First-principles data

Formula & Space group & Functional & Result \\
\hline
Ru$_3$NbSc$_2$ & Cmmm, orthorhombic & r2SCAN meta-GGA & interband ε2 (3 eV) 22; interband ε2 (5 eV) 15 \\
CrFe$_2$I$_8$ & Cm, monoclinic & r2SCAN+U+rVV10 & theoretical least direct gap 0.83 eV; theoretical band gap with spin-orbit coupling 0.62 eV \\
Mg$_2$SBr$_2$ & P$\bar{3}$m1, trigonal & r2SCAN+rVV10 shifted to the HSE06 gap & refractive index at long wavelengths 1.99; electronic permittivity 3.95; refractive index at 589 nm 2.03; birefringence at long wavelengths 0.024; birefringence at 589 nm 0.028; Abbe number 30 \\
Co$_2$TiMg & P4/mmm, tetragonal & r2SCAN meta-GGA & log moment slope with log volume 1.98; hydrostatic bulk modulus 105 GPa \\
Ce3EuO4Cl4 & Pmm2 & HSE06 hybrid DFT & sizes of the largest moments within atomic spheres (Eu) 6.08 μB; sizes of the largest moments within atomic spheres (Ce) 0.91 μB \\
MnCuAc$_2$O$_6$ & C2/m, monoclinic & HSE06 hybrid DFT & theoretical band gap 1.12 eV \\
Ca3Zn2In4 & C2/m & r2SCAN meta-GGA & states at the Fermi level per eV per atom of its element (Ca 3d) 0.32; states at the Fermi level per eV per atom of its element (Zn 3d) 0.005; states at the Fermi level per eV per atom of its element (In 5s) 0.030; states at the Fermi level per eV per atom of its element (In 5p) 0.29 \\
Ir$_3$NiSr$_2$As$_4$ & P$\bar{4}$m2, tetragonal & r2SCAN meta-GGA & interband ε2 (3 eV) 7.6; interband ε2 (5 eV) 6.8 \\
HfMn3P2 & C2/m & r2SCAN meta-GGA & magnetisation 0.45 T; spin polarisation at Fermi level 28 % \\
C6H6N2S & P21/c & r2SCAN+rVV10 & mean Bader charge (C) 0.22 e; mean Bader charge (H) 0.22 e; mean Bader charge (N) -1.30 e; mean Bader charge (S) -0.02 e \\
Ca2Mg5Au3 & Cmc21 & r2SCAN meta-GGA & mean Bader charge (Ca) 1.36 e; mean Bader charge (Mg) 1.27 e; mean Bader charge (Au) -3.03 e \\
GaMgAg$_2$S$_4$ & I$\bar{4}$, tetragonal & r2SCAN meta-GGA & states at the Fermi level per eV per atom of its element (Ag 4d) 0.78; states at the Fermi level per eV per atom of its element (Ga 4s) 0.007; states at the Fermi level per eV per atom of its element (Ga 4p) 0.033; states at the Fermi level per eV per atom of its element (S 3p) 1.06 \\
Gd2Cu(SeO3)4 & P21/c & r2SCAN meta-GGA & electron density of states mass 3.8 m_e; effective density of conduction states at 300 K 1.8e+20 per cm³; distance to the next conduction band of its spin 0.08 eV; distance to the conduction bottom of the other spin 1.94 eV; hole mass 6.7 m_e; hole density of states mass 3.4 m_e \\
BaLi$_2$SiO$_4$ & P6$_3$cm, hexagonal & r2SCAN + spin-orbit coupling & valence spin splitting 0.00 meV; conduction spin splitting 0.00 meV \\
ZnCoY & Amm2, orthorhombic & r2SCAN meta-GGA & resistivity times mean free path along worst axis 27.4 ×10⁻¹⁶ Ω m²; spin polarisation of current -10 % \\
MgCoFe$_2$Ti$_3$P$_6$O$_{24}$ & P1, triclinic & r2SCAN+U & energy above hull 50 meV/atom; density 3.35 g/cm³ \\